DFT results

* AgIn$_{6}$Sn$_{3}$ (P2$_{1}$/m): r2SCAN meta-GGA energy above hull 78 meV/atom
* ordered Ba$_{0.5}$Ca$_{0.5}$Rh$_{2}$ (F$\bar{4}$3m): r2SCAN meta-GGA energy above hull 78 meV/atom
* La$_{6}$O$_{12}$Sn (P$\bar{1}$): r2SCAN meta-GGA energy above hull 99 meV/atom, cohesive energy 6.37 eV/atom, states at Fermi level 0.20 per eV per atom, unenhanced Sommerfeld coefficient 8.7 mJ/(mol K²), formation energy with spin-orbit coupling -3.160 eV/atom
* CaCu5-type Co$_{5}$La: r2SCAN meta-GGA energy above hull 66 meV/atom, cohesive energy 4.55 eV/atom, states at Fermi level 0.77 per eV per atom, unenhanced Sommerfeld coefficient 10.98 mJ/(mol K²)